Calculated properties

compound & symmetry & system & method & result \\
\hline
Hf2ZrVN4 & Pmmm & - & optB86b-vdW & density of states within about 0.2 eV of the Fermi energy 0.527 states/eV per atom; largest atomic spin magnetic moment 0.000 Bohr magnetons \\
Au2CuSn4 & C2/m & at 2 GPa & r2SCAN & density of states within about 0.2 eV of the Fermi energy 0.310 states/eV per atom \\
Sc$_{3}$Si$_{2}$Sn$_{3}$ & P$\bar{6}$2m & - & r2SCAN & density of states within about 0.2 eV of the Fermi energy 0.532 states/eV per atom \\
AgCu$_{7}$In & Imm2 & - & BLYP & density of states within about 0.2 eV of the Fermi energy 0.292 states/eV per atom \\